DFT results

compound & case & method & remark & shortest nonbonded distance from adsorbate C to surface Cl [Å] & largest change in C-F bond length on adsorption [Å] \\
\hline
CF2 adsorbed on Ge(111), with one Cl on each top Ge atom & coverage 0.80 per nm², intact & r²SCAN+rVV10 & at best metastable, as a reacted form is lower in r2SCAN+rVV10 & 3.13 & 0.000 \\